Calculated properties

Formula	Space group	System	Functional	Remark	Substitution energy [eV]
AgCuMg<sub>3</sub>Y<sub>3</sub>Zn	P3	Al incorporated on the Zn sublattice (Al<sub>Zn</sub>), 1 in 6	DFT-HSE06	-	-0.3
SrCa5Te6	C2/m	I substituting for Te (site 1 of 2), 1 in 18	DFT-HSE06	doubtful	1.2
CdHg<sub>3</sub>STe<sub>3</sub>	R3m	In incorporated on the Cd sublattice (In<sub>Cd</sub>), 1 in 4	DFT-PBEsol	-	0.4
SiV<sub>6</sub>W	Pm-3	Hf incorporated on the vanadium sublattice (Hf<sub>V</sub>), 1 in 24	mBEEF	doubtful: it includes the strain energy of another functional's geometry	0.8
2H-tantalum(IV) selenide	-	Sr incorporated on the Ta sublattice (Sr<sub>Ta</sub>), 1 in 8	PET-MAD-S 1.6 (machine-learned potential)	doubtful: it includes the strain energy of another functional's geometry	1.3
braggite PdPt<sub>3</sub>S<sub>4</sub>	-	Bi incorporated on the S sublattice (Bi<sub>S</sub>), 1 in 16	r2SCAN+SOC	doubtful: it includes the strain energy of another functional's geometry	2.7
Al<sub>3</sub>N<sub>2</sub>P	I-4m2	Ge incorporated on the P sublattice (Ge<sub>P</sub>), 1 in 9	DFT-HSE06	-	2.7
PdSe<sub>2</sub> (palladium diselenide)	Pa-3	Lu incorporated on the Pd sublattice (Lu<sub>Pd</sub>), 1 in 8	DFT-r2SCAN	doubtful	-2.7
BiO<sub>2</sub>Y<sub>2</sub>	I4/mmm	Re incorporated on the Y sublattice (Re<sub>Y</sub>), 1 in 10	PET-OMat-S (machine-learned potential)	-	8.3
L12 Pt<sub>3</sub>Ti	-	Re incorporated on the Pt sublattice (Re<sub>Pt</sub>), 1 in 24	DFT-r2SCAN	doubtful	0.8
α-trigermanium tetranitride	-	Zn incorporated on the Ge sublattice (Zn<sub>Ge</sub>) (site 1 of 2), 1 in 12	GAM	doubtful: it includes the strain energy of another functional's geometry	3.8
antiperovskite OSnSr<sub>3</sub>	Pm-3m	F incorporated on the O sublattice (F<sub>O</sub>), 1 in 7	DFT-HSE06	-	0.6
MoSi2-type Ti2Pd	I4/mmm	Be substituting for Pd, 1 in 9	DFT-HSE06	doubtful: it includes the strain energy of another functional's geometry	1.6
chalcopyrite ZnSnAs2	I-42d	Cu substituting for Zn, 1 in 8	DFT-r2SCAN	-	1.0
Al<sub>5</sub>As<sub>3</sub>InSb<sub>3</sub>	P3m1	Ge incorporated on the Sb sublattice (Ge<sub>Sb</sub>) (site 3 of 3), 1 in 9	DFT-PBEsol	doubtful	0.4
GaS	R-3m	Te substituting for S, 1 in 26	r2SCAN+D3(BJ)-ATM	-	1.1
Sr2Cu4ZnSi3	C222	As substituting for Si (4-fold site), 1 in 9	DFT-r2SCAN	-	-0.6
Cu<sub>4</sub>MnTe<sub>4</sub>	I-42m	Re incorporated on the Mn sublattice (Re<sub>Mn</sub>), 1 in 4	r2SCAN+rVV10	doubtful: it includes the strain energy of another functional's geometry	2.4
MgCd5SeTe5	Pm	Br substituting for Se, 1 in 4	DFT-r2SCAN	-	0.8
AsSc<sub>4</sub>Te<sub>3</sub>	Cmmm	P incorporated on the As sublattice (P<sub>As</sub>), 1 in 4	DFT-r2SCAN	-	-0.4
La2O3	R-3	Sr substituting for La (site 2 of 3), 1 in 12	DFT-r2SCAN	-	4.1
In6NP5	P3m1	Si substituting for N, 1 in 4	MACE-MPA-0 (machine-learned potential)	-	-0.5
LaRhIn2	Cmcm	Fe substituting for Rh, 1 in 8	DFT-r2SCAN	-	2.4
ordered Sn<sub>0.25</sub>Ge<sub>0.75</sub>	P-6m2	Ga incorporated on the Ge sublattice (Ga<sub>Ge</sub>) (site 4 of 6), 1 in 36	optB86b-vdW	doubtful: it includes the strain energy of another functional's geometry	0.1